DFT results

Crystal; Space group; System; Theory; Remark; Result
adlayer of MoCp on Mo(111); -; 1.55 nm² cell; rev-vdW-DF2; "at best metastable in rev-vdW-DF2; a forced packing, past saturation; lies above a mixture of thinner and denser layers in rev-vdW-DF2"; "work function at a coverage of 5.2 per nm² 3.14 eV; average net Bader charge on each adsorbate at 5.2 nm^-2 -0.29 e"
Rh grown pseudomorphically on the clean TiC(100) surface; -; 3 monolayers; r2SCAN+rVV10; -; "vacuum level relative to the Fermi level 4.65 eV; min. distance, first deposited layer to substrate carbon atoms 1.97 Å; Bader charge q per atom, first atomic layer -0.11 e; absolute Hirshfeld spin moment per atom of the top layer 0.25 μB; d-band centre of the outermost atomic layer, referenced to the Fermi energy -1.71 eV"
Au; No. 225; unsupported (111) film with a thickness of 2.38 nm, made, 10 atomic layers; RPBE on rescaled r2SCAN geometries; this method missed its lab check on elements' work functions; workfunction ϕ 4.96 eV
AlF overlayer on W(110); -; 1.14 nm² cell; rev-vdW-DF2; lies above a mixture of thinner and denser layers in rev-vdW-DF2; "work function at a coverage of 3.5 per nm² 4.84 eV; average net Bader charge on each adsorbate at 3.5 nm^-2 0.64 e; work function at a coverage of 5.3 per nm² 4.79 eV; average net Bader charge on each adsorbate at 5.3 nm^-2 0.59 e"
an adlayer of NH2 on Ir(211); -; 1.09 nm² cell; rev-vdW-DF2; "at best metastable in rev-vdW-DF2; lies above a mixture of thinner and denser layers in rev-vdW-DF2"; "work function at a coverage of 16.4 per nm² 3.20 eV; average net Bader charge on each adsorbate at 16.4 nm^-2 -0.31 e"
Nb(100) substrate with a pseudomorphic Zn coating; -; 3 monolayers; r2SCAN+rVV10; -; "vacuum level relative to the Fermi level 3.75 eV; min. distance, first deposited layer to substrate niobium atoms 2.76 Å; Bader charge q per atom, first atomic layer -0.34 e; absolute Hirshfeld spin moment per atom of the top layer 0.00 μB"
an adlayer of Me-amd on Si-terminated NiSi2(111); -; 1.15 nm² cell, Me-amd: N,N'-dimethylacetamidinate; rev-vdW-DF2; -; "work function at a coverage of 3.5 per nm² 1.73 eV; average net Bader charge on each adsorbate at 3.5 nm^-2 -0.94 e; work function at a coverage of 4.3 per nm² 1.97 eV; average net Bader charge on each adsorbate at 4.3 nm^-2 -0.90 e"
acetylacetonate (acac) adlayer on Cu(111); -; 1.41 nm² cell, acac: acetylacetonate; rev-vdW-DF2; -; "work function at a coverage of 2.8 per nm² 3.45 eV; average net Bader charge on each adsorbate at 2.8 nm^-2 -0.72 e; work function at a coverage of 3.5 per nm² 3.08 eV; average net Bader charge on each adsorbate at 3.5 nm^-2 -0.73 e; work function at a coverage of 4.3 per nm² 3.72 eV; average net Bader charge on each adsorbate at 4.3 nm^-2 -0.69 e"
PtAl; No. 198; freestanding 0.61-nm-diameter nanowire oriented along the [110] direction, 14 atoms per repeat, as Al7Pt7; r2SCAN; "this method missed its lab check on elements' work functions; partly reconstructed from the ideal cut"; workfunction ϕ 4.57 eV
TiSi2; Fddd; free-standing 1.07 nm thick (001) film, with a the shortest axis and c the longest, 5 atomic layers, with 5.1 F atoms/nm² adsorbed in an ordered layer on the top face; PBEsol on rescaled r2SCAN geometries; this method missed its lab check on elements' work functions; average work function of the top and bottom surfaces 4.71 eV
one lithium atom on an unsupported 1T-phase TiS2 monolayer with one sulfur vacancy on the upper side; -; where it lands from above, in a periodic sheet of 47 atoms; r2SCAN+rVV10; -; vacuum level on the atom's side minus Fermi level 5.08 eV
Ni(111) + 9.6 Cl/nm² (adsorbed on the bare surface); -; 0.62 nm² cell; RPBE//r2SCAN+rVV10; "its electronic state is in doubt; r2SCAN+rVV10 missed its lab check on level shifts"; "vacuum level relative to the Fermi level 5.23 eV; Δφ vs. the unmodified surface 0.31 eV"
pseudomorphic Co on Cu(110); -; 2 monolayers; r2SCAN+rVV10; -; "vacuum level relative to the Fermi level 4.31 eV; min. distance, first deposited layer to substrate copper atoms 2.56 Å; Bader charge q per atom, first atomic layer 0.01 e; absolute Hirshfeld spin moment per atom of the top layer 2.04 μB; d-band centre of the outermost atomic layer, referenced to the Fermi energy -1.85 eV"
Pd grown pseudomorphically on the clean TiC(100) surface; -; 1 monolayer; r2SCAN+rVV10; -; "vacuum level relative to the Fermi level 3.55 eV; min. distance, first deposited layer to substrate carbon atoms 1.99 Å; Bader charge q per atom, first atomic layer -0.20 e; absolute Hirshfeld spin moment per atom of the top layer 0.00 μB; d-band centre of the outermost atomic layer, referenced to the Fermi energy -2.27 eV"
an adlayer of CO on Al-terminated Al3Ta(110); -; 1.4 nm² cell; rev-vdW-DF2; -; "work function at a coverage of 6.5 per nm² 5.24 eV; average net Bader charge on each adsorbate at 6.5 nm^-2 -0.75 e; work function at a coverage of 8.6 per nm² 5.46 eV; work function at a coverage of 10.8 per nm² 5.43 eV; average net Bader charge on each adsorbate at 10.8 nm^-2 -0.74 e; work function at a coverage of 12.9 per nm² 5.20 eV"
an adlayer of CoCp on Co/Si-terminated CoSi(100); -; 1.56 nm² cell; rev-vdW-DF2; -; "work function at a coverage of 3.2 per nm² 4.00 eV; average net Bader charge on each adsorbate at 3.2 nm^-2 -0.29 e; work function at a coverage of 3.8 per nm² 3.92 eV; average net Bader charge on each adsorbate at 3.8 nm^-2 -0.31 e"
Co; No. 194; freestanding 1.27-nm-diameter nanowire oriented along the [2-1-10] direction, 30 atoms per repeat; PBEsol; this method missed its lab check on elements' work functions; workfunction ϕ 4.74 eV
CH3C adlayer on the N-terminated ε-TaN(10-11) surface; -; 1.12 nm² cell; rev-vdW-DF2; -; "work function at a coverage of 6.3 per nm² 3.98 eV; average net Bader charge on each adsorbate at 6.3 nm^-2 -0.64 e; work function at a coverage of 7.1 per nm² 3.74 eV; average net Bader charge on each adsorbate at 7.1 nm^-2 -0.53 e"
Ag(100) substrate with a pseudomorphic Pd coating; -; 1 monolayer; r2SCAN+rVV10; -; "vacuum level relative to the Fermi level 5.06 eV; min. distance, first deposited layer to substrate silver atoms 2.78 Å; Bader charge q per atom, first atomic layer -0.12 e; absolute Hirshfeld spin moment per atom of the top layer 0.00 μB; d-band centre of the outermost atomic layer, referenced to the Fermi energy -1.40 eV"
C2H4 overlayer on Rh(211); -; 1.07 nm² cell; rev-vdW-DF2; a forced packing, past saturation; "work function at a coverage of 7.5 per nm² 4.21 eV; average net Bader charge on each adsorbate at 7.5 nm^-2 -0.18 e"
an adlayer of atomic Co on Co/Si-terminated CoSi2(110); -; 1.21 nm² cell; rev-vdW-DF2; -; "work function at a coverage of 0.8 per nm² 5.11 eV; average net Bader charge on each adsorbate at 0.8 nm^-2 -0.25 e; work function at a coverage of 2.5 per nm² 4.99 eV; average net Bader charge on each adsorbate at 2.5 nm^-2 -0.42 e; work function at a coverage of 4.9 per nm² 5.02 eV; average net Bader charge on each adsorbate at 4.9 nm^-2 -0.40 e"
NiAl; Pm-3m; free-standing 0.43 nm thick (100) film, 3 atomic layers, both faces Al-terminated; PBEsol on rescaled r2SCAN geometries; this method missed its lab check on elements' work functions; workfunction ϕ 4.17 eV
Al; No. 225; unsupported (111) film with a thickness of 0.69 nm, made, 3 atomic layers, with 7.3 N atoms/nm² adsorbed in an ordered layer on the top face; RPBE on rescaled r2SCAN geometries; this method missed its lab check on elements' work functions; average work function of the top and bottom surfaces 4.25 eV
Ru; No. 194; unsupported (0001) film with a thickness of 2.99 nm, made, 14 atomic layers, with 7.9 N atoms/nm² adsorbed in an ordered layer on the top face; PBEsol on rescaled r2SCAN geometries; this method missed its lab check on elements' work functions; average work function of the top and bottom surfaces 5.51 eV